| Formula | Space group | Method | Remark | Energy of mixing from HfTiNi2Si2 and HfTiNi2Ge2 in the R3m structure [meV/atom] |
|---|---|---|---|---|
| HfTiNi2SiGe | No. 8 | mBEEF | doubtful: it includes the strain energy of another functional's geometry | -0.167 |